Computed values

pristine (100) surface of TiN, full inhibitor layer of acetone (bound by acetone → C3H5O* + ½ H2), 1.78 nm² periodic slab, molecular surface concentration 3.4 nm⁻²
functional: rev-vdW-DF2//r2SCAN+rVV10
remark: r2SCAN+rVV10 missed its lab check on layers' densities and losses
mean reaction energy per molecule: -1.14 eV

clean Cu(111) surface, full inhibitor layer of diethyl disulfide (bound by Et2S2 → 2 C2H5S*), 1.48 nm² periodic slab, molecular surface concentration 2.7 nm⁻²
functional: rev-vdW-DF2//r2SCAN+rVV10
remark: r2SCAN+rVV10 missed its lab check on layers' densities and losses
mean reaction energy per molecule: -2.33 eV

GaN(0001) surface terminated by OH on three quarters of the top Ga and by H$_{2}$O on the remaining quarter, full inhibitor layer of butanethiol (bound by BuSH + OH* → C4H9S* + H2O), 1.05 nm² periodic slab, molecular surface concentration 2.9 nm⁻²
functional: HSE06-D3(BJ)//r2SCAN+rVV10
remark: r2SCAN+rVV10 missed its lab check on layers' densities and losses; another form might fill its gaps; the slab has a lower form; this layer may not form
mean reaction energy per molecule: -0.28 eV

amorphous HfO2 with 6.7 OH per nm², full inhibitor layer of 1-octanethiol (bound by OctSH + OH* → C8H17S* + H2O), 1.19 nm² cell, 4.2 molecules per nm²
functional: optB88-vdW//r2SCAN+rVV10
remark: r2SCAN+rVV10 missed its lab check on layers' densities and losses; one patch of a glass that a learned potential made; the full layer is unfavourable at 200 °C and 100 Pa
mean reaction energy per molecule: -0.43 eV

clean Mo(110) surface, full inhibitor layer of pinacolborane (bound by HBpin → BC6H12O2* + ½ H2), 1.54 nm² periodic slab, molecular surface concentration 2.6 nm⁻²
functional: optB88-vdW//r2SCAN+rVV10
remark: r2SCAN+rVV10 missed its lab check on layers' densities and losses
mean reaction energy per molecule: -1.53 eV

clean W(110) surface, full inhibitor layer of aniline (bound by aniline → C6H6N* + ½ H2), 1.48 nm² periodic slab, molecular surface concentration 2.7 nm⁻²
functional: optB88-vdW//r2SCAN+rVV10
remark: r2SCAN+rVV10 missed its lab check on layers' densities and losses
mean reaction energy per molecule: -2.23 eV

clean Ir(111) surface, full inhibitor layer of butanethiol (bound by BuSH → C4H9S* + ½ H2), 1.59 nm² periodic slab, molecular surface concentration 5.7 nm⁻²
functional: rev-vdW-DF2//r2SCAN+rVV10
remark: r2SCAN+rVV10 missed its lab check on layers' densities and losses
mean reaction energy per molecule: -1.61 eV

wurtzite-type CoO(0001) surface with a bridging OH coverage of 5.7 nm⁻² (model of the native oxide of Co), full inhibitor layer of trimethoxy(propyl)silane (bound by Si(nPr)(OMe)3 + H* → SiC5H13O2* + CH4O), 1.40 nm² periodic slab, molecular surface concentration 2.8 nm⁻²
functional: HSE06-D3(BJ)//r2SCAN+rVV10
remark: r2SCAN+rVV10 missed its lab check on layers' densities and losses
mean reaction energy per molecule: -1.05 eV

distorted cubic TaN(100), bare, full inhibitor layer of bis(dimethylamino)dimethylsilane (bound by SiMe2(NMe2)2 → SiC4H12N* + C2H6N*), 1.54 nm² periodic slab, molecular surface concentration 1.3 nm⁻²
functional: optB88-vdW//r2SCAN+rVV10
remark: r2SCAN+rVV10 missed its lab check on layers' densities and losses; its electronic state is in doubt
mean reaction energy per molecule: -2.40 eV

bare Ta(110), full inhibitor layer of aniline (bound by aniline → C6H6N* + ½ H2), 1.23 nm² cell, 2.4 molecules per nm²
functional: optB88-vdW//r2SCAN+rVV10
remark: r2SCAN+rVV10 missed its lab check on layers' densities and losses
mean reaction energy per molecule: -2.89 eV

Si$_{0.5}$Ge$_{0.5}$(100) with Si-OH and Ge-H on every dimer, zigzagging between the two sides of the row, full inhibitor layer of (dimethylamino)trimethylsilane (bound by SiMe3(NMe2) + H* → SiC3H9* + C2H7N), 1.22 nm² periodic slab, molecular surface concentration 3.3 nm⁻²
functional: r2SCAN+rVV10
remark: this method missed its lab check on layers' densities and losses
mean reaction energy per molecule: -0.99 eV